[r²SCANh] ZnInAsTe (R3m): ΔE_f = -0.5 eV per atom